initially bare (100)-oriented MgO after a surface uptake of 2.8 × 10¹⁴ HBr/cm², 1.41 nm² cell by r2SCAN+rVV10 (remark: a rebuilt layer, which a real surface needn't reach; from a provisional projection) -> baseline mean ICOHP per surviving O–Mg back bond, prior to modification, surface O that goes on to bond 1 added H -1.45 eV, mean ICOHP per intact O–Mg back bond in the modified surface, surface O carrying 1 added H -1.08 eV